First-principles data

At the MACE-MPA-0 (machine-learned potential) level, Ni5Ru (Amm2) (under biaxial strain of +3.6% in the (010) plane) shows an E(ε) − E(0) of 32.79 meV atom⁻¹ and a mean in-plane stress σ_∥ (positive = tensile) of 12.20 GPa.
At the DFT (PBEsol) level, AgAuW16 (C2/m) shows a bulk modulus of 291 GPa.
According to HSE06 hybrid DFT, Ba3CaHf2Se8 (P-3m1) has a computed E_g (direct) of 2.586 eV and a directionally averaged hole effective mass (harmonic mean) of 0.738 m0.
According to DFT (PBEsol), Mn5FePt2Ni8 (P-1) (-3% biaxial strain in the (001) plane, other dimensions held) (remark: doubtful) has a computed band gap E_g of 0.00 eV.